ZrCo4Pd [F-43m], neutral C at an interstitial site (C_i), 24-atom supercell / r2SCAN+rVV10 / density of states within about 0.4 eV of the Fermi level 0.857 states/eV per atom / spin polarisation near the Fermi level -52.96 % / net spin moment of the cell 24.62 μB / largest spin moment on one atom 1.914 μB
CaMg8Al4 [C2/m], neutral Mg vacancy (VMg) (14-fold site), 26-atom supercell / TM / density of states within about 0.4 eV of the Fermi level 0.418 states/eV per atom
ordered In0.5Al0.5P0.25As0.75(11-20) slab [P3m1], t_film = 8.2 Å / PET-OMAD-S (machine-learned potential) / surface energy 0.55 J/m²
Zr5Cu3 [P4/mmm], neutral O interstitial, 32-atom cell, Zr-rich / DFT (PBEsol) (remark: doubtful: a label or description may not fit the structure that was computed) / defect formation energy -4.55 eV